Tersoff (force field) predicts that Ge3Si (space group P21/m) has a volume per atom of 21.9 Å³ per atom.